{"formula": "α-cristobalite SiO2(101) with 4.9 single silanols per nm²", "case": "band of the Si-O stretch of OH bonded to Si (mixed with the bend of OH bonded to Si; motion of the slab's own bonds; the lower in wavenumber of 2 such; one mode per cell) at the reacting site before the step O-HfCl3* + Me2NNH2 → O-HfCl2(NHNMe2)* + HCl (earlier: HfCl4 binds at O-H and loses Cl as HCl), 1.6 nm² cell", "xc": "PBEsol", "remark": "not checked against measurements", "out-of-plane IR intensity per cell [km/mol]": 0.0}